When an O vacancy with added 2 F near the interface of amorphous Al2O3 on β-Ga2O3(-201) (1.1 Å into the amorphous Al2O3 from interface 1) is calculated with r2SCAN meta-GGA (remark: one site in one model; a lower structure may be missing; not checked against measurements), the binding energy (positive if bound) relative to 2 separate atoms of interstitial F 5.2 Å into the amorphous Al2O3 (Fermi level at the VBM of β-Ga2O3) is 4.88 eV.